interstitial O in amorphous Ga-Zn oxide (Ga:Zn = 2:1), charge 0, as a peroxide ion, with O bonded to Ga at 1.96 Å, Zn at 2.02 Å, and O bonded to Zn at 1.98 Å, Ga at 1.98 Å / r2SCAN meta-GGA (remark: a learned potential made the glass) / d(O–O) 1.541 angstrom / harmonic frequency of the defect's highest localized mode with the host clamped 794 cm⁻¹ / mean Bader atomic charge QB of the specified O atoms -0.73 e
interstitial O in amorphous In-Ga-Zn-O with an In:Ga:Zn atomic ratio of 3:2:1, charge 0, as a peroxide ion, with O bonded to In at 2.28 Å, In at 2.43 Å, In at 2.49 Å, and O bonded to In at 2.14 Å, In at 2.20 Å, In at 2.43 Å / r2SCAN meta-GGA (remark: a learned potential made the glass) / d(O–O) 1.491 angstrom / harmonic frequency of the defect's highest localized mode with the host clamped 826 cm⁻¹ / mean Bader atomic charge QB of the specified O atoms -0.72 e